Calculated properties

With r2SCAN+rVV10, we obtain for HF-treated bixbyite In₂O₃(111) (bare before treatment, 5.1 HF/nm² adsorbed) (1.78 nm² cell) (remark: a rebuilt layer, which a real surface needn't reach) a valence band edge of the top half of the slab, referenced to the vacuum level of -7.03 eV and a conduction band edge of the slab's upper half on the absolute (vacuum) scale of -5.08 eV.
With HISS, we obtain for a Si dangling bond back-bonded to three O atoms near the interface of SiO₂ on Si₀.₇₅Ge₀.₂₅(001) strained to Si (3.6 Å into the amorphous SiO2 from interface 2, total charge 0, reaction: Si• + H2 → Si-H + H) (remark: one path at one site in one model; the products have a lower arrangement; the same calculation in HSE06 missed its lab check) a barrier height for the reverse reaction of 0.25 eV and a reaction energy ΔE_r (E_FS − E_IS) of 0.24 eV.
With LDA on r2SCAN+rVV10 geometries, we obtain for wurtzite AlN with Sc on an Al site paired with a vacant N site at the 180° domain wall on (213̄0) (an IDB* with a kink every 2½ cells, whose step moves those kinks, charge +1, defect at (0.333, 0.667, 0) and (0.333, 0.667, -0.5) of the non-polar parent's cell, one defect per 82 Å² of wall) (remark: not checked against measurements) a domain-wall propagation barrier in the absence of the defect, at equal wall area of 0.976 eV.
Calculations on polar orthorhombic Pca2₁ HfO₂ with an O vacancy at the 180° domain wall on (100) (with the tetragonal pattern reversed and the polar layers in register, charge +2, defect at (0.25, 0.75, 0.25) of the non-polar parent's cell, 3-fold O site, one defect per 51 Å² of wall) with r2SCAN+rVV10 (remark: not checked against measurements; uncorrected for its images' field, which can attract the wall) yield an absolute value of the defect energy difference between the two domains of 0.001 eV.
Calculations on the recoil ejection of F from the surface of Si0.5Ge0.5(100)-(2×1), with one H on each dimer atom, then modified (H replaced by F: 0.8 per nm²) (kick along the outward normal to the F atom, which has 1 F-Si bond to the surface and lies 0.06 Å below the highest atom, 1.22 nm² cell at 0 K, one trajectory after a recoil of 6.773 eV) with r2SCAN molecular dynamics yield a pull-back force on F at 6.77 fs of 3.82 eV/Å, a pull-back force on F at 14.83 fs of 2.91 eV/Å, a pull-back force on F at 23.83 fs of 2.11 eV/Å, a pull-back force on F at 35.83 fs of 1.12 eV/Å, a pull-back force on F at 49.33 fs of 0.51 eV/Å and a pull-back force on F at 64.33 fs of 0.19 eV/Å.
Calculations on the reaction Hf(OtBu)4 → Hf(OtBu)3* + OtBu* (Hf(OtBu)4 = tetrakis(tert-butoxo)hafnium) at a full inhibitor layer of bis(dimethylamino)dimethylsilane (bound by SiMe2(NMe2)2 → SiC6H17N2* + ½ H2; 1.9 per nm²) on clean Ru(0001) (1.57 nm² cell, gas at 10 Pa) with transition-state theory on rev-vdW-DF2//r2SCAN+rVV10 (remark: not checked against measurements; from a constrained structure, not a true saddle; the final products' energy is unknown; the inhibitors move aside, over an unknown barrier; with estimated vibrations) yield a log₁₀ of the net reaction rate per surface site (s⁻¹) at 150 °C, side reactions ignored of -47.9, a log₁₀ of the net reaction rate per surface site (s⁻¹) at 250 °C, side reactions ignored of -39.8 and a log₁₀ of the net reaction rate per surface site (s⁻¹) at 350 °C, side reactions ignored of -34.2.
Calculations on the gas-phase dissociative ionization e⁻ + AlMe2(iBu) → AlMe(iBu)⁺ + CH3 + 2 e⁻ with PBE0-D3(BJ)//ωB97X-D3(BJ) (remark: not checked against measurements) yield a thermochemical reaction threshold ΔE(0 K) of 9.18 eV.
With ωB97M-V//PBE0-D3(BJ) in PySCF, we obtain for the gas-phase reaction Sb(NMe2)3 → SbH(NMe2)2 + MeN=CH2 (remark: not checked against measurements) a ΔrH(298 K) of 107.7 kJ/mol.
Calculations on the gas-phase dissociative ionization e⁻ + GeH2(iPr) → GeH(iPr) + H⁺ + 2 e⁻ with r2SCAN-D4//ωB97X-D3(BJ) (remark: not checked against measurements) yield a thermochemical reaction threshold ΔE(0 K) of 16.17 eV.
With GGA-PBEsol, we obtain for the band of the antisymmetric deformation of CH3 bonded to N (4 modes per cell) at the reacting site after the step N-H* + SiMe2(NMe2)2 → N-SiMe2(NMe2)* + HNMe2 on β-Si3N4(0001) with 6.0 NH2 and 6.0 NH per nm² (1.5 nm² cell) (remark: not checked against measurements; the product may have lower forms; rough, from few k-points) an IR intensity per cell summed over both in-plane directions of 38 km/mol.
With HSE, we obtain for an Ag(Zr) center in polar orthorhombic zirconium(IV) oxide (remark: less sure for a partly filled d or f shell; the host's gap may be too narrow) an ε(+1/0) − E_v of 0.62 eV, an E_c − ε(+1/0) of 4.91 eV, an ε(0/−1) − E_v of 1.10 eV, an E_c − ε(0/−1) of 4.43 eV, an ε(−1/−2) − E_v of 1.73 eV and an E_c − ε(−1/−2) of 3.80 eV.
With PBEsol on HSE06 geometries, we obtain for the Sb(Si)-V(Si) complex in elemental silicon (Si) (charge -2, spin 1/2, about D3d symmetry, nucleus: Si with 4 Si at 2.34 to 2.37 Å, 2.34 Å from the atom with the most spin, mean of 12 alike) (remark: probably depends on the cell's size; sensitive to the k-mesh) an integrated spin magnetization in the atom's Voronoi volume of 0.005 electrons.